compound & symmetry & case & method & remark & result \\
\hline
(101) surface of α-cristobalite SiO2 with 4.9 Q³ silanols/nm² & - & band of the B-O stretch of O bonded to B and Hf (mixed with the B-O stretch of OH bonded to B and Hf; B-O stretch of O bonded to B and Si; one mode per cell) at the reacting site after the step B-O-H* + HfCl4 → B-O-HfCl3* + HCl (earlier: BCl3 binds at O-H and loses Cl as HCl, then H2O replaces the grafted group's Cl with OH, releasing HCl (twice)), in-plane cell area of 1.6 nm² & PBEsol & not checked against measurements; the product may have lower forms; rough, from few k-points & infrared intensity (per cell, summed over both in-plane directions) 190 km/mol \\
Mg at the Σ11 (332)[1-10] symmetric tilt grain boundary in fcc Cu & - & replacing Cu, 0.83 solute atoms per nm² & r²SCAN & - & shortest Mg-Cu distance 2.57 Å; Bader charge of the Mg solute 1.58 e; expansion normal to the boundary, relative to the clean one 0.04 Å \\
O vacancy near the amorphous ZrO2/amorphous Al2O3 interface & - & d_int = 0.6 Å (in a-ZrO2, from interface #1) & r²SCAN & one site in one model; shallow levels aren't counted; a lower structure may be missing & stable charge with the Fermi level at the VBM of amorphous ZrO2 2 e; stable charge with the Fermi level at the CBM of amorphous ZrO2 0.00 e \\
polar orthorhombic hafnium dioxide & Pca2_1, No. 29 & Hf-site Ta complexed with H at an interstitial site, charge -1, spin 1/2, about C1 symmetry, nucleus: H with 1 Ta at 1.82 Å and 2 Hf at 2.02 to 2.44 Å, part of the defect, 1.82 Å from the atom with the most spin & DD-PBE0 on HSE06 geometries & the electron may be partly the host's own & isotropic ¹H hyperfine coupling a -25.3 MHz; axial ¹H hyperfine coupling b (A∥ = a + 2b) 7.72 MHz; net spin on the atom (in its Voronoi cell) 0.049 electrons \\
formation of [Ce(C2H4NO2)3(H2O)3] and 2 H2O from [Ce(C2H4NO2)2(H2O)5]⁺ and C2H4NO2⁻ in aqueous solution & - & ligand, in any protonation state: glycinate & ωB97M-V/SMD//B3LYP-D4 with 12 explicit outer waters & this method missed its lab check; the method's mean absolute error on like measurements is 2.5 log units & log10 of the binding constant at 25 °C 0.3; standard Gibbs energy of reaction at 25 °C -1.5 kJ/mol \\
gaseous Mg(NEtMe)2 & - & name: bis(ethylmethylamido)magnesium & ωB97X-D3(BJ) & - & Mg-N distance (center to ligand) 1.903 Å; N-Mg-N angle 180 degrees \\
interstitial H in amorphous In-Ga-Zn oxide (In:Ga:Zn = 10:1:1) & - & 177-atom sample no. 3, Fermi level at the conduction band minimum, against ½H2 & DD-PBE0 & a learned potential made the glass; not checked against measurements; includes a lasting rearrangement of the glass & formation energy at the most stable site (charge -1, as a hydroxyl beside two trapped electrons) 0.39 eV \\
an O vacancy holding one H in amorphous In-Mg oxide (In:Mg = 5:1) & - & Fermi level at the conduction band minimum, against ½O2 and ½H2 & r²SCAN & a learned potential made the glass; not checked against measurements & standard deviation over sites of the formation energy (charge +1) 0.31 eV \\
single He atom inserted into amorphous Ta2N & - & in one cell, at the most stable site, with nearby atoms Ta 2.20, N 2.23, N 2.40, N 2.49, Ta 2.78 Å away & r²SCAN & a learned potential made the glass & Bader charge of He -0.08 e; rough partial volume of He 9.5 Å³; largest displacement of a host atom (one of N) 0.68 Å \\
alpha-aluminium oxide & - & Al-site Ca complexed with O-site N, charge +1, spin 1/2, about C1 symmetry, nucleus: O with 1 N at 1.42 Å and 2 Al at 1.87 to 2.07 Å, 1.42 Å from the atom with the most spin & HSE06 & this charge is never the stable one & isotropic ¹⁷O hyperfine coupling a -8.67 MHz; axial ¹⁷O hyperfine coupling b (A∥ = a + 2b) -15.5 MHz; quadrupole coupling eQVzz/h of ¹⁷O -13.9 MHz; field-gradient asymmetry η 0.49; net spin on the atom (in its Voronoi cell) 0.071 electrons; net s spin on the atom (in its PAW sphere) 0.001 electrons \\
Si-Ge bond oxidation in an aqueous medium with H2SO5 as the oxidizing agent (SiGe represented by a SiH(GeH3)(OH)-GeH3 cluster) & - & 3 extra explicit H2O, preassociated etchant at 1 mol/L, multistep oxidation & ωB97M-V/SMD//B3LYP-D4 & this method missed its lab check; probably too high, as this functional overestimates saddles with a long O-O bond; ωB97M-V's barriers for Ge and SiGe are far above those from measured etch rates & gas-phase electronic part of the Gibbs energy barrier at 25 °C 62.7 kJ/mol; continuum solvation part of the Gibbs energy barrier at 25 °C -18.7 kJ/mol; zero-point part of the Gibbs energy barrier at 25 °C -1.7 kJ/mol; thermal enthalpy part of the Gibbs energy barrier at 25 °C 2.9 kJ/mol; entropic (-TΔS) part of the Gibbs energy barrier at 25 °C 47.9 kJ/mol \\
β-Si3N4 & P63/m & B on Si's site next to O on N's site, on the N site with 3 Si neighbours at a mean 1.73 Å, net spin 0 μB at charge 0 and 1 μB at charge -1 & HSE06 & one charge is never the lowest (negative U); from an extrapolated curve; such values missed their lab check & relaxation energy (charge -1, from the geometry of charge 0) 0.76 eV; Huang Rhys factor (charge -1, from the geometry of charge 0) 10 \\
freestanding monolayer h-BN & - & one impact of a neutral 15 eV Ar atom, incidence angle 0°, b = 0.71 Å from the top B and b = 0.73 Å from the top N, T_slab = 0 K, depth below the uppermost host atom, negative above & r2SCAN molecular dynamics & one trajectory, not a mean & kinetic energy of the slab (at 95.3 fs) 6.35 eV; kinetic energy of the slab (at 122.4 fs) 7.54 eV; kinetic energy of the slab (at 164.3 fs) 8.02 eV \\
clean Al(111) surface & - & band of the skeletal bend at CH bonded to two C and Ru (mixed with the bend of CH bonded to two C and Ru; skeletal bend at Ru bonded to four Al and five C; the higher in wavenumber of 2 such; 2 modes per cell) at the reacting site after the step RuCp2 → Ru(C5H5)* + C5H5*, in-plane cell area of 1.1 nm² & rev-vdW-DF2 & such values missed their lab check in r2SCAN+rVV10; the product may have lower forms & harmonic wavenumber (intensity-weighted mean) 800 cm-1 \\
a free-standing (011) film of 8 cation layers cut from polar orthorhombic (Pca21) Hf0.5Zr0.5O2 & - & polar axis c, Hf and Zr in alternate planes, with 2 × (F⁻ added on the positive face and O replaced by F on the negative face) per 37 Å² cell & PBEsol on r2SCAN+rVV10 geometries & not checked against measurements; includes the effect of the field from its faces' net charge; it may have no barrier to the lower form; only metastable & excess energy per surface area (mean of both faces, relative to the crystal and free HF and H2O at 0 K) 0.665 J/m²; energy relative to the bulk monoclinic (P21/c) phase and free HF and H2O at 0 K 249.6 meV per cation \\
a-Ga-Zn-O (cation ratio Ga:Zn = 5:1) & - & O atom (bonded to 2 Ga and 1 Zn; 2.84 Å from the defect) at an O vacancy holding two H (charge 0; as two H on metals; the missing O was bonded to 3 Ga; nearest metals Ga at 1.8 Å, Ga at 2.1 Å, Ga at 2.2 Å, Ga at 3.1 Å and Zn at 3.4 Å) & LAK on r2SCAN geometries & such values missed their lab check; a learned potential made the glass & quadrupole coupling C_Q of ¹⁷O 4.28 MHz \\
Al5W & P6_322, No. 182 & O at an interstitial site complexed with an Al vacancy, Al vacancy at the 6g site & r²SCAN & - & relaxation volume (216-site supercell) 0.8 Å³; distance from the defect atom to the nearest Al atom 1.81 Å; distance from the O defect atom to the center of the vacant site 1.68 Å \\
a shorted capacitor of polar (Pca21) Hf0.5Zr0.5O2 (001) between N-ended TiN(111) electrodes & - & 8 cation planes thick, ordered alloy, rock-salt TiN strained to fit the film, abrupt single-domain model, polarization counted from cubic fluorite, with 1/2 O removed for each outermost cation at its top interface, polarized away from the top interface, planes counted from the interface that the polarization points away from & r2SCAN+rVV10 & not checked against measurements & out-of-plane polar cation-anion offset in cation plane 2 0.36 Å; out-of-plane polar cation-anion offset in cation plane 3 0.37 Å; out-of-plane polar cation-anion offset in cation plane 4 0.38 Å; out-of-plane polar cation-anion offset in cation plane 5 0.38 Å; out-of-plane polar cation-anion offset in cation plane 6 0.40 Å; out-of-plane polar cation-anion offset in cation plane 7 0.41 Å \\
hydrogen interstitial defect in amorphous In-Al-Zn oxide of metal composition In:Al:Zn = 3:1:2 & - & charge -1, hydroxyl O bonded to Zn at 2.03 and 2.04 Å and In at 2.25 Å, next O at 1.65 Å from H & r²SCAN & a learned potential made the glass; this method's wavenumbers just missed their lab check & harmonic O-H stretch wavenumber 3026 cm-1; O-H bond length 1.000 Å; Bader charge of H 0.64 e \\
a-Ga-Zn-O (cation ratio Ga:Zn = 1:2) & - & O atom (neighbours Zn at 1.89 Å (which has 4 O), Zn at 1.92 Å (4 O), Zn at 1.94 Å (3 O), Zn at 2.14 Å (4 O); 3.03 Å from the defect) at interstitial H (charge -1; as H on metal; nearest metals Zn at 1.6 Å, Zn at 2.0 Å, Zn at 2.7 Å, Zn at 2.9 Å and Zn at 3.0 Å) & r²SCAN & such values missed their lab check; a learned potential made the glass; usually not the lowest form at this charge; includes a lasting rearrangement of the glass; the sign means little, as η is near 1 & quadrupole coupling C_Q of ¹⁷O -3.42 MHz; field-gradient asymmetry η 0.92 \\
Ru(0001) surface with a (2×2) overlayer of O in hcp hollows at 0.25 ML coverage & - & band of the umbrella of CH3 bonded to Al and Ru (one mode per cell) at the reacting site after the step AlMe3 → AlMe2* + Me*, in-plane cell area of 1.0 nm² & PBEsol & such values missed their lab check in r2SCAN+rVV10; the product may have lower forms & harmonic wavenumber 1145 cm-1 \\
clean Ta(110) surface & - & adsorbed product of the step OMe* → H2C=O* + H* (earlier: OMe is adsorbed alone), θ = 0.81 nm⁻² & r2SCAN on r2SCAN+rVV10 geometries & the product may have lower forms & work function with the adsorbate 4.59 eV \\
near-interface Ga vacancy, SiO2 on (1-100) GaN & - & 0.6 angstroms inside the GaN from interface 2, at a site with 3 N and 1 O bonds & r²SCAN & one site in one model; includes a wider rearrangement of the stack; the carrier is trapped on other atoms nearby; not converged with the cell's size; the same calculation in HSE06 missed its lab check & effective correlation energy U (charge +2) -0.38 eV; effective correlation energy U (charge +1) 1.76 eV; effective correlation energy U (charge 0) 0.92 eV \\
amorphous In-Ga-Zn oxide (In:Ga:Zn = 4:1:1) & - & In atom (bonded to 6 O; to 5 O without the defect; 2.97 Å from the defect) at interstitial H (charge +1; as a hydroxyl; nearest metals Ga at 2.7 Å, Ga at 2.7 Å, In at 2.8 Å, In at 2.8 Å and In at 3.0 Å) & HSE06 on r2SCAN geometries & such values missed their lab check, which had only other elements; a learned potential made the glass & quadrupole coupling C_Q of ¹¹⁵In -223 MHz \\
amorphous In-Ga-Zn oxide (In:Ga:Zn = 2:1:3) & - & O atom (bonded to 2 In, 1 Ga and 1 Zn; 3.56 Å from the defect) at an O vacancy (charge 0; the missing O was bonded to 1 In and 2 Zn; nearest metals Zn at 1.2 Å, In at 1.8 Å, Zn at 2.5 Å, Zn at 3.3 Å and Zn at 3.3 Å) & HSE06 on r2SCAN geometries & such values missed their lab check; a learned potential made the glass & quadrupole coupling C_Q of ¹⁷O 2.04 MHz \\
monoclinic HfO2(010) sandwiched between W(110) electrodes with 5.6 additional O atoms/nm² & - & O atom (bonded to 1 W at 2.10 Å and 2 Hf at 2.13 to 2.17 Å; 2.5 Å from the defect's centre; 2.2 Å into the monoclinic HfO2(010) from the electrode's outer plane) at an O vacancy (3.9 Å into the monoclinic HfO2(010) from the electrode's outer plane) in a stack & r2SCAN ΔSCF & atoms' shifts narrowly missed their lab check; one small model of the interface; includes a wider rearrangement of the stack & core-level O 1s binding-energy shift (relative to the same atom without the defect) -0.85 eV \\
the gas-phase insertion NbF5 + GeH2 → Nb(GeH2F)F4 & - & - & PBE0-D3(BJ)//ωB97X-D3(BJ) & the same calculation in ωB97M-V missed its lab check on transition metals' reaction enthalpies; the bond is only partly broken in the product & reaction enthalpy at 298 K -92.4 kJ/mol \\
inward migration of atomic boron at the (100) surface of molybdenum & - & boron coverage 1.3 nm⁻², from the most favorable site on the surface to the most favorable one at most 2.15 Å beneath it & rev-vdW-DF2 + harmonic transition-state theory & not checked against measurements; the saddle leads to a state with a displaced host atom & log10 of the rate constant in s⁻¹ (200 °C) -9.4; log10 of the rate constant in s⁻¹ (300 °C) -5.4; log10 of the rate constant in s⁻¹ (400 °C) -2.6 \\
bare W(110) & - & C atom (in C8H21N2Si; bonded to 2 H, N and C; C-N 1.46 Å, C-C 1.52 Å; one of 2 alike) of reacted SiH2(NEt2)2 (split into C8H21N2Si (on W) and H (on W)), coverage 0.67 per nm² & r2SCAN on r2SCAN+rVV10 geometries & other products may be lower & Bader charge of C (ground state) 0.41 e \\
Hf0.5Zr0.5O2 + 3.12 at.% Ba + 6.25 at.% Ta (cation basis), orthorhombic Pbca, antipolar & - & zero pressure, one Zr15Hf14Ta2BaO64 SQS & HSE06 on r2SCAN+rVV10 geometries & not checked against measurements & energy relative to the polar Pca21 phase -11.2 meV per formula unit \\
hafnon (hafnium orthosilicate) & - & Si-site B, spin-polarized, total moment 2 μB at charge state +1 and 1 μB at charge state 0 & HSE06 & the same atoms are lower as another defect; such energies were too low in their lab check & vertical emission energy if radiative (electron capture at charge +1) 5.35 eV; vertical photoionization energy (hole release from charge +1) 1.90 eV \\
SiO2 on (1-100) 4H-SiC & - & C atom (bonded to 1 C at 1.55 Å and 3 Si at 1.93 to 1.96 Å; bonded to the added C; 1.1 Å into the 4H-SiC from the interface) at interstitial C (charge 0; 0.9 Å into the 4H-SiC from the interface) in a stack & PBEsol ΔSCF on HSE06 geometries & atoms' shifts narrowly missed their lab check; one small model of the interface; includes a wider rearrangement of the stack; atoms move off their sites & core-level C 1s binding-energy shift (relative to the same atom without the defect) 0.81 eV; initial-state part of the C 1s shift (relative to the same atom without the defect) 0.95 eV; final-state (screening) part of the C 1s shift (relative to the same atom without the defect) -0.14 eV \\